At the PBEsol on HSE06 geometries level, Mn on Ga's site next to Sc on Ga's site in wurtzite GaN (P63mc) (charge 0, spin 2, about Cs symmetry, nucleus: Sc with 4 N at 2.05 to 2.09 Å, part of the defect, 3.17 Å from the atom with the most spin) shows a local spin population from Voronoi analysis of 0.017 electrons.
At the r²SCAN on HSE06 geometries level, In-site Hg (Hg_In) in cubic diindium trioxide (charge 0, spin 1/2, on the In site with 6 O at a mean 2.19 Å, about C2 symmetry, nucleus: Hg with 4 O at 2.13 to 2.25 Å, part of the defect, 2.13 Å from the atom with the most spin) shows a local spin population from Voronoi analysis of 0.209 electrons.
According to r²SCAN on HSE06 geometries, an Y–La defect pair (Y_Zr–La_Zr) in zircon (ZrSiO4) (charge 0, spin 1, about C1 symmetry, nucleus: Y with 8 O at 2.20 to 2.62 Å, part of the defect, 6.04 Å from the atom with the most spin) (remark: the defect's images may have set the spin's place) has a local spin population from Voronoi analysis of -0.002 electrons.
At the HSE level, a Te–As defect pair (Te_As–As_Ga) in cubic gallium monoarsenide (charge 0, spin 1/2, about C3v symmetry, nucleus: Ga with 4 As at 2.44 to 2.45 Å, 7.13 Å from the atom with the most spin, mean of 3 alike) shows a local spin population from Voronoi analysis of 0.006 electrons, a site-projected net spin of s character (PAW sphere) of 0.002 electrons and a p-orbital spin population in the atom's PAW sphere of 0.003 electrons.